{"formula": "VMoSi", "sg": "P-62m", "case": "(10-10) surface, 5.7 Å film", "xc": "GGA-PBEsol", "surface energy per unit area [J/m2]": 2.8}
{"formula": "monoclinic Sr2ZnO3(001) surface", "sg": "C2/c", "case": "11.8 Å film", "xc": "HSE", "surface energy per unit area [J/m2]": 1.0}
{"formula": "cubic Cs2GeBr6(111) surface", "sg": "Fm-3m", "case": "12.3 Å film", "xc": "r²SCAN", "surface energy per unit area [J/m2]": 0.1}
{"formula": "tetragonal Ti5GeSb2(101) surface", "sg": "I4/mcm", "case": "9.2 Å film", "xc": "GGA-PBEsol", "surface energy per unit area [J/m2]": 1.7}
{"formula": "monoclinic LaAgCu(100) surface", "sg": "C2/m", "case": "8.1 Å film", "xc": "r²SCAN", "surface energy per unit area [J/m2]": 1.2}
{"formula": "rhombohedral YZrP2(10-10) surface", "sg": "R-3m", "case": "8.8 Å film", "xc": "GGA-PBEsol", "surface energy per unit area [J/m2]": 2.0}
{"formula": "orthorhombic VW2Si6(001) surface", "sg": "C222", "case": "12.9 Å film", "xc": "PET-OMAD-S (machine-learned potential)", "surface energy per unit area [J/m2]": 2.0}
{"formula": "hexagonal Sc4InC2S(11-20) surface", "sg": "P-6m2", "case": "6.7 Å film", "xc": "PET-OMat-S (machine-learned potential)", "surface energy per unit area [J/m2]": 1.3}
{"formula": "rhombohedral ordered Cd0.25Hg0.75Te(11-20) surface", "sg": "R3m", "case": "4.6 Å film", "xc": "GGA-PBEsol", "surface energy per unit area [J/m2]": 0.2}
{"formula": "La3Ni3Ge2", "sg": "Cmcm", "case": "(001) surface, 7.9 Å film", "xc": "HISS", "remark": "doubtful: it includes the strain energy of another functional's geometry", "surface energy per unit area [J/m2]": 1.1}
{"formula": "orthorhombic LaZnAl(110) surface", "sg": "Pnma", "case": "7.9 Å film", "xc": "HISS", "remark": "doubtful: it includes the strain energy of another functional's geometry", "surface energy per unit area [J/m2]": 1.4}
{"formula": "tetragonal TiNi4Al5(110) surface", "sg": "P4/mmm", "case": "8.0 Å film", "xc": "GGA-PBEsol", "surface energy per unit area [J/m2]": 1.8}
{"formula": "rhombohedral In5Bi(10-10) surface", "sg": "R32", "case": "6.6 Å film", "xc": "r2SCAN+SOC", "remark": "doubtful: it includes the strain energy of another functional's geometry", "surface energy per unit area [J/m2]": 0.3}
{"formula": "orthorhombic MoNiB2(001) surface", "sg": "Pnma", "case": "13.4 Å film", "xc": "MACE-MPA-0 (machine-learned potential)", "surface energy per unit area [J/m2]": 2.6}
{"formula": "BaCuSeF", "sg": "P4/nmm", "case": "(100) surface, 6.2 Å film", "xc": "HSE", "surface energy per unit area [J/m2]": 0.5}
{"formula": "LiSrZnF6", "sg": "P312", "case": "(11-20) surface, 10.3 Å film", "xc": "GGA-PBEsol", "surface energy per unit area [J/m2]": 0.4}
{"formula": "orthorhombic Ni4ZnO5(001) surface", "sg": "Immm", "case": "14.6 Å film", "xc": "rigid-ion Morse (force field)", "remark": "not the ground state", "surface energy per unit area [J/m2]": 2.1}
{"formula": "rhombohedral ordered Mg0.4Zn0.6S0.4Te0.6(11-20) surface", "sg": "R3m", "case": "4.2 Å film", "xc": "r²SCAN", "surface energy per unit area [J/m2]": 0.3}
{"formula": "matlockite-type BaFI", "sg": "P4/nmm", "case": "(100) surface, 9.2 Å film", "xc": "PBEsol+D3", "surface energy per unit area [J/m2]": 0.5}
{"formula": "Zn3S2Se", "sg": "P31m", "case": "(10-10) surface, 5.8 Å film", "xc": "LDA", "remark": "doubtful: it includes the strain energy of another functional's geometry", "surface energy per unit area [J/m2]": 0.6}
{"formula": "orthorhombic AgSn2Se3(010) surface", "sg": "Immm", "case": "11.4 Å film", "xc": "LDA", "remark": "doubtful: it includes the strain energy of another functional's geometry", "surface energy per unit area [J/m2]": 0.4}
{"formula": "orthorhombic dicalcium plumbide(100) surface", "sg": "Pnma", "case": "11.0 Å film", "xc": "GGA-PBEsol", "surface energy per unit area [J/m2]": 0.7}
{"formula": "orthorhombic bismuth manganite(100) surface", "sg": "Pnma", "case": "11.2 Å film", "xc": "GGA-PBEsol", "surface energy per unit area [J/m2]": 0.7}
{"formula": "Ni8Al", "sg": "I4/mmm", "case": "(001) surface, 7.0 Å film", "xc": "optPBE-vdW", "remark": "doubtful: it includes the strain energy of another functional's geometry", "surface energy per unit area [J/m2]": 2.3}
{"formula": "tetragonal ordered Hg0.5Zn0.5Te(110) surface", "sg": "I-42d", "case": "11.1 Å film", "xc": "LDA", "remark": "doubtful: it includes the strain energy of another functional's geometry", "surface energy per unit area [J/m2]": 0.3}
{"formula": "monoclinic Co5NiAl6(100) surface", "sg": "P2/m", "case": "6.0 Å film", "xc": "r²SCAN", "surface energy per unit area [J/m2]": 2.3}
{"formula": "rhombohedral BiInF6(11-20) surface", "sg": "R-3", "case": "11.7 Å film", "xc": "GGA-PBEsol", "surface energy per unit area [J/m2]": 0.5}
{"formula": "monoclinic Mg7In2Ga2(100) surface", "sg": "C2/m", "case": "3.4 Å film", "xc": "WC", "remark": "doubtful: it includes the strain energy of another functional's geometry", "surface energy per unit area [J/m2]": 0.9}
{"formula": "rhombohedral AcCuF6(11-20) surface", "sg": "R-3m", "case": "10.7 Å film", "xc": "vdW-DF2", "remark": "doubtful: it includes the strain energy of another functional's geometry", "surface energy per unit area [J/m2]": 0.4}
{"formula": "orthorhombic cerium sesquisulfide(010) surface", "sg": "Pnma", "case": "7.9 Å film", "xc": "MACE-MPA-0 (machine-learned potential)", "surface energy per unit area [J/m2]": 0.8}
{"formula": "monoclinic lanthanum diselenide(001) surface", "sg": "P2_1/c", "case": "4.2 Å film", "xc": "r²SCAN", "surface energy per unit area [J/m2]": 0.5}
{"formula": "tetragonal TaMoN(110) surface", "sg": "P4/nmm", "case": "8.7 Å film", "xc": "r2SCAN+SOC", "surface energy per unit area [J/m2]": 2.6}